Computed values

Crystal	Case	Theory	Remark	Result
Al(Me-amd)I adsorbed on Al/Ir-terminated IrAl(110)	Me-amd: N,N'-dimethylacetamidinate	rev-vdW-DF2	some starts fell apart, so it may be short-lived	q_ads (Bader) 0.83 e; adsorption-induced work function change at a coverage of one adsorbate per 1.02 nm² -1.51 eV; largest harmonic frequency of the adsorbed species 3053 cm^-1
single gas-phase pair of neutral O and Sr atoms	lowest state found, E_int/Vnn, with Vnn the nuclear repulsion energy	scalar-relativistic r2SCAN	not checked against measurements	V(r)/[Z₁Z₂e²/(4πε₀r)] at a separation of 0.15 Å 0.345; V(r)/[Z₁Z₂e²/(4πε₀r)] at a separation of 0.2 Å 0.269; V(r)/[Z₁Z₂e²/(4πε₀r)] at a separation of 0.25 Å 0.216; V(r)/[Z₁Z₂e²/(4πε₀r)] at a separation of 0.3 Å 0.171; V(r)/[Z₁Z₂e²/(4πε₀r)] at a separation of 0.35 Å 0.136; V(r)/[Z₁Z₂e²/(4πε₀r)] at a separation of 0.4 Å 0.109